Simulation summary

HSE06 run on VCr2AlO6 [R3] (remark: not the ground state) finished: calculated electronic gap between occupied and empty levels = 3.246 eV, maximum site-projected spin moment = 2.501 μB